Calculated properties

- amorphous InGaZnO_x (In/Ga/Zn molar ratio 3/1/1), O atom (bonded to 2 In and 2 Zn; 3.17 Å from the defect) at interstitial H (charge +1; as a hydroxyl; nearest metals In at 2.4 Å, Zn at 2.5 Å, Zn at 2.6 Å, In at 2.6 Å and In at 2.6 Å): DFT-r2SCAN (remark: not checked against measurements; a learned potential made the glass; without the cell's charged background, about 0.2 eV higher per unit of positive charge; with the core hole its sign may differ) initial-state O 1s core-level binding energy shift relative to the O average in the defect-free film -0.28 eV, change in the atom's initial-state O 1s binding energy on introducing the defect 0.00 eV